{"formula": "non-crystalline InGaZnO4", "case": "In atom (bonded to 6 O at 2.04 to 2.61 Å), defect-free, quenched sample 5", "xc": "HSE06 on r²SCAN geometries", "remark": "such values missed their lab check, which had only other elements; a learned potential made the glass; the sign means little, as η is near 1", "¹¹⁵In NMR quadrupolar coupling parameter C_Q [MHz]": -282}